| Crystal | Space group | System | Functional | Remark | Result |
|---|---|---|---|---|---|
| Ca$_2$Cu$_2$AsSb(11-20) surface | P-6m2 | 6.4 Å thick layer | HSE | doubtful: it includes the strain energy of another functional's geometry | surface energy 0.95 J/m2 |
| Fr$_3$MnO$_4$ | Imm2 | Cl-on-O substitution (6-fold site), 1 of 16 replaced | r2SCAN+rVV10 | - | net spin moment of the cell 9 μB; largest spin moment on one atom 2.312 μB |
| WPt5 | R32 | neutral W vacancy, 24-atom cell, W-rich | r²SCAN | - | formation energy 1.83 eV |
| RuIrCo4 | Amm2 | (010) surface, 6.5 Å film | SevenNet-0 (machine-learned potential) | - | surface energy 2.80 J/m2 |
| TiV$_2$MoN$_4$ | P3m1 | neutral N-site vacancy (next to 3 Mo and 3 V), calculated in a cell of 32 atoms | PBEsol+DMFT | - | largest lasting moment of a d shell in the paramagnet 0.597 μB; largest instantaneous moment of a d shell 1.850 μB |
| WTi$_7$Si$_5$Ge$_3$ | Pm | neutral Si-site vacancy (site 2 of 5), pure-element reservoirs, 32-atom supercell | r²SCAN | doubtful: it includes the strain energy of another functional's geometry | formation energy 1.80 eV |
| Sr$_2$Pd$_4$GeBi$_3$ | P-4m2 | neutral Pd-site vacancy (site 2 of 3), pure-element reservoirs, 30-atom supercell | MS-B86bl | doubtful: it includes the strain energy of another functional's geometry | formation energy 0.72 eV |
| CuIn$_3$(010) surface | P2$_1$/m | 3.9 Å thick layer | PET-MAD-S 1.6 (machine-learned potential) | doubtful | surface energy 0.78 J/m2 |
| Hf3Ta2S2Se8 | Cm | sheet, 2 layers | SG4 | - | calculated band gap 0.00 eV |
| La$_2$ScZrAs$_4$ | P2/m | - | r²SCAN | - | density of states within about 0.4 eV of the Fermi level 0.280 states/eV per atom |
| Cu$_2$HfSSe$_2$(001) surface | C2/m | 6.6 Å thick layer | r2SCAN+D3(BJ) | - | electron affinity 3.66 eV |
| VNi$_{14}$Ge | P4/mmm | neutral O interstitial defect, pure-element reservoirs, 32-atom supercell | r²SCAN | - | formation energy 0.19 eV |
| Li$_4$RuH$_6$ | R-3c | neutral Li-site vacancy (8-fold site), pure-element reservoirs, 44-atom supercell | r2SCAN+rVV10 | doubtful: it includes the strain energy of another functional's geometry | formation energy 3.06 eV |
| Zn$_6$AgTi$_7$O$_{21}$ | P1 | middle one of the dopant pairs | r2SCANh | - | calculated widest gap near the Fermi level 2.214 eV; calculated gap between filled and empty levels 1.099 eV; net spin moment of the cell 2 μB; largest spin moment on one atom 0.750 μB |
| Mo5RuIrAl | Pmm2 | neutral Va_Ir, 32-atom cell | r2SCAN+SOC | - | density of states within about 0.4 eV of the Fermi level 0.710 states/eV per atom |
| Mg$_2$HgZnS$_4$ | P3m1 | - | GGA-PBEsol | - | volume 22.4 Å³/atom |
| Ir$_2$Co$_5$(11-20) surface | R-3m | 3.9 Å thick layer | GGA-PBEsol | - | mean distance to the nearest neighbour 2.343 Å; distance between the film's outermost nuclei 2.471 Å; shortest distance between two atoms 2.218 Å |
| Ti$_5$Co$_4$Pd | P4/mmm | Ru-on-Co substitution (13-fold site), 1 of 16 replaced | BEEF-vdW | doubtful | net spin moment of the cell 11.65 μB |
| Ge$_6$SiC(11-20) surface | R3m | 3.8 Å thick layer | r²SCAN | - | surface energy 0.67 J/m2 |
| SrIrRh$_2$Ga$_4$ | R-3m | - | PET-MAD-S 1.6 (machine-learned potential) | - | bulk modulus 101 GPa |
| KNaNb2S6 | Cm | - | GGA-PBEsol | - | formation energy -1.02 eV/atom |
| MgAg$_8$In$_2$ | C2/m | - | OFR2 | doubtful: it includes the strain energy of another functional's geometry | formation energy -0.07 eV/atom |
| V$_6$WSi | Pm-3 | - | HSE | - | density of states within about 0.4 eV of the Fermi level 0.582 states/eV per atom |
| Hf$_2$InN | R-3m | P-on-N substitution, 1 of 7 replaced | MACE-MPA-0 (machine-learned potential) | - | substitution energy 2.06 eV |
| PdTeI(001) surface | P4$_2$/mmc | 11.2 Å thick layer | r²SCAN | - | ionization energy 5.51 eV |
| Co3N | P6322 | Al substituting for Co, 1 in 18 | r²SCAN | - | substitution energy -1.09 eV |
| gamma-TaNO(001) surface | - | 6.4 Å thick layer | GGA-PBEsol | - | electron affinity 4.18 eV |
| La$_4$ZnAl$_2$(10-11) surface | R-3m | 13.4 Å thick layer | r2SCAN+SOC | - | surface energy 0.95 J/m2 |
| NiF$_5$ | C2/c | - | rev-vdW-DF2 | - | density 3.785 g/cm³; mean distance to the nearest neighbour 1.783 Å; lattice constant a 9.041 Å; lattice constant b 4.675 Å; lattice constant c 6.697 Å; β of the conventional cell 107.7 ° |
| Y4SnC2Bi | P-6m2 | (11-20) surface, 5.4 Å film | GGA-PBEsol | - | surface energy 1.37 J/m2 |
| Ga3Al2P4Sb | Imm2 | (100) surface, 7.9 Å film | TASK | - | ionization energy 4.95 eV |
| Ta$_2$W$_3$(0001) surface | R-3m | 13.9 Å thick layer | HSE | - | work function 3.87 eV |